(001)-oriented tetragonal SrTiO3 with a clean TiO2-terminated surface, etch step *TiF3 + HF(g) → *TiF3-F + H (on 1 O), where F is shared with Ti, Sr and Sr (HF splitting its H-F bond; once the site has reacted with 3 HF), simulation cell with a 1.21 nm² cross-section parallel to the surface by rev-vdW-DF2//r²SCAN+rVV10 (remark: not checked against measurements) -> adsorption energy before reaction (negative if bound) -0.87 eV
wurtzite GaN in P63mc, Fe on Ga's site next to interstitial F, net spin 4 μB at charge 0 and 5 μB at charge -1 by HISS (remark: the same atoms are lower as another defect; from an extrapolated curve; such barriers missed their lab check, and real ones can be far lower) -> height of the crossing point above the initial-state minimum in the configuration coordinate diagram, hole capture at q = -1 0.05 eV
tantalum (Ta) in Im-3m, random substitution of tantalum by iridium, defect-to-lattice-site ratio 12.0:100 by r²SCAN on PBEsol geometries -> approximate percentage of the projected density of states at EF on Ta atoms 93 %, approximate percentage of the projected density of states at EF on Ir atoms 7 %
protonolysis reaction VCl4 + CH3CH(CH3)OH → V(CH3CH(CH3)O)Cl3 + HCl in the gas phase by ωB97X-D3(BJ) -> ΔS‡(298 K, 1 bar) relative to separated reactants on the doublet surface -169.4 J/(mol K), ΔE_ZPE (doublet TS minus separated reactants) -10.1 kJ/mol
clean Mo(110) surface, O atom (bonded to H and Si, and to Mo of the surface) of intact adsorbed SiMe3(OH), surface concentration Γ = 0.89 nm⁻² by RPBE ΔSCF on r²SCAN+rVV10 geometries (remark: not checked against measurements) -> core-level O 1s binding-energy shift (relative to O bonded to H and Si in gaseous SiMe3(OH), after adding the adsorbate-free surface's work function) -0.88 eV
clean amorphous InGaZnO4 surface, band of the symmetric Zn-C stretch of CH3 bonded to two Zn (one mode per cell) at the reacting site after the step AlMe2* → AlMe* + Me* (earlier: AlMe3 monomer dissociates at its bond to Me), cell covering 1.2 square nanometres by rev-vdW-DF2 (remark: not checked against measurements; one small patch, and a learned potential made the glass; the product may have lower forms) -> out-of-plane IR intensity per cell 2.9 km/mol
gaseous SnCp, name: (cyclopentadienyl)tin by binary-encounter-Bethe (BEB) theory on G0W0 levels//ωB97X-D3(BJ) (remark: not checked against measurements) -> energy of the electron-impact ionisation cross-section maximum 60 eV
amorphous In-Ga-Zn oxide (In:Ga:Zn = 1:4:1), Ga atom (bonded to 4 O; 3.82 Å from the defect) at an O vacancy holding one H (charge -1; as H on metal; the missing O was bonded to 2 Ga and 1 Zn; nearest metals Ga at 1.5 Å, Ga at 1.5 Å, Zn at 2.1 Å, Zn at 3.5 Å and Zn at 3.6 Å) by r²SCAN (remark: not checked against measurements; a learned potential made the glass; metals trap two of the electrons, and in HSE06 such forms are almost never as stable as charge +1; without the cell's charged background, about 0.2 eV higher per unit of positive charge; with the core hole its sign may differ) -> initial-state Ga 1s core-level shift (CLS) from the mean Ga binding energy in the defect-free film 0.28 eV, Ga 1s binding energy shift in the initial-state approximation, relative to the same atom without the defect -0.05 eV
amorphous InZnO_x (In/Zn = 1/3), O atom (bonded to 1 In and 3 Zn; 3.83 Å from the defect) at interstitial H (charge -1; as H on metal; nearest metals Zn at 1.6 Å, Zn at 1.7 Å, Zn at 2.8 Å, Zn at 3.1 Å and Zn at 3.2 Å) by LAK on r²SCAN geometries (remark: such values missed their lab check; a learned potential made the glass; usually not the lowest form at this charge; includes a lasting rearrangement of the glass) -> ¹⁷O C_Q -1.79 MHz
IrAl in Pm-3m, Na migration by the vacancy mechanism, on Ir's site, paired with a vacancy of Ir by PBEsol on r²SCAN geometries (remark: the same calculation in r2SCAN missed its lab check; an upper bound) -> Q at fixed vacancy concentration 4.89 eV
baddeleyite (zirconia), Cl_O-Y_Zr complex, charge -1, spin 1/2, on the O site with 3 Zr at a mean 2.09 Å, about C1 symmetry, nucleus: Zr with 6 O at 2.09 to 2.29 Å and 1 Cl at 2.46 Å, with the most spin by HSE (remark: not checked against measurements) -> ⁹¹Zr quadrupole coupling constant CQ -28.1 MHz, ηQ 0.78
iridium monosilicide (IrSi) in Pnma, Au diffusion via vacancies, Si-site species + V_Si pair, cell setting with b < a < c by RPBE on r²SCAN geometries (remark: not checked against measurements; activation energies built on it missed their lab check) -> migration energy along [010] 1.00 eV, upper bound on the migration barrier for three-dimensional diffusion 1.96 eV, highest saddle-point energy for solute jumps, relative to the most stable solute–vacancy pair 0.27 eV